{"compound": "InSeS", "space_group": "C2/m", "method": "rVV10", "conduction-band effective mass [m_e]": 0.22}